Within TPSS, Fe2Rh5Pt [I4/mmm] is found to have a net spin moment of 0.98 μB/atom.
PdFeCl4 [I-4] (AFM ↑↓↑↓) was studied in GGA-PBEsol, where its net spin moment equals 0.00 μB/atom.
Within r²SCAN, FeSn2 [Fddd] (AFM, alternating (010) planes) is found to have a net spin moment of 0.00 μB/atom.
Within HSE, CoNi4 [I4/mmm] (at the lattice parameters of RhNi4) is found to have a net spin moment of 1.08 μB/atom.
Within HSE, NiVO4 [Imma] (+1.2% (001) biaxial strain) is found to have a net spin moment of 0.17 μB/atom.
UBi [Fm-3m] was studied in HISS, where its net spin moment equals 1.50 μB/atom.
VAg8 [I4/mmm] was studied in LDA, where its net spin moment equals 0.37 μB/atom.
BaNiC2O6 [R-3m] was studied in LAK (remark: not the ground state), where its net spin moment equals 0.20 μB/atom.
Within AM05, Co3Ge2S2 [R-3m] (shear strain of +2.25% between the [0001] and [1-100] directions) is found to have a net spin moment of 0.01 μB/atom.
Ni2Co3Pd2 [C2/m] was studied in r²SCAN, where its net spin moment equals 1.12 μB/atom.
Within r²SCAN, Ti2Cu3Ni [Cmmm] (on the lattice of Ti2Cu3Al) is found to have a net spin moment of 0.35 μB/atom.
Within AM05, Ba2CoAgN2 [Pmmm] is found to have a net spin moment of 0.00 μB/atom.
MnNi2Bi3S6 [C2/m] was studied in r²SCAN, where its net spin moment equals 0.51 μB/atom.
Within r2SCAN+SOC, CuSiO3 [R3c] is found to have a net spin moment of 0.20 μB/atom.
Within HSE, MnPt2Co3 [C2/m] (remark: doubtful: the cell isn't fully relaxed) is found to have a net spin moment of 1.91 μB/atom.
Within vdW-DF2, K3RhO4 [I4/mmm] is found to have a net spin moment of 0.25 μB/atom.
CaRuFeGe2 [I-4m2] was studied in GGA-PBEsol, where its net spin moment equals 0.35 μB/atom.
Within r²SCAN, SmAgPb [P63mc] is found to have a net spin moment of 1.87 μB/atom.
Fe8Co4SiGe3 [P-43m] was studied in r2SCAN-L, where its net spin moment equals 1.28 μB/atom.
Within r²SCAN, MnGa2PO8 [Cmmm] is found to have a net spin moment of 0.18 μB/atom.
Within N12, V2Fe3Co [P63/mmc] is found to have a net spin moment of 0.24 μB/atom.
corundum-type V2O3 [R-3c] (+2% uniaxial deformation along [11-20]) was studied in r²SCAN, where its net spin moment equals 0.80 μB/atom.
Cd3MnTe4 [R3m] (FM state) was studied in Hartree-Fock, where its net spin moment equals 0.62 μB/atom.
MnCo4Te6 [R-3] (-3% (0001) biaxial strain) was studied in LDA (remark: not the ground state), where its net spin moment equals 0.29 μB/atom.
WTi3O8 [Immm] (-1.2% (001) biaxial strain) was studied in r²SCAN, where its net spin moment equals 0.16 μB/atom.
Within SCAN+rVV10, Ti3Co2Cu [P-3m1] is found to have a net spin moment of 0.17 μB/atom.
IrPtCo6Si4 [Pm] (+1% (001) biaxial strain) was studied in r²SCAN, where its net spin moment equals 0.40 μB/atom.
Within r2SCAN+D3(BJ), ReMo3S7Se [P3m1] is found to have a net spin moment of 0.06 μB/atom.
ordered MnAl0.5Ga0.5 [P4/mmm] was studied in r²SCAN, where its net spin moment equals 1.38 μB/atom.
Within r²SCAN, FeBi2F8 [C2/m] (+0.5% biaxial strain in the (001) plane) is found to have a net spin moment of 0.36 μB/atom.
Within optPBE-vdW, Fe2Pt3Pd2 [C2/m] is found to have a net spin moment of 1.02 μB/atom.
ZrRuCoMg [F-43m] (at the lattice parameters of ZrRuCoAl) was studied in AM05, where its net spin moment equals 0.00 μB/atom.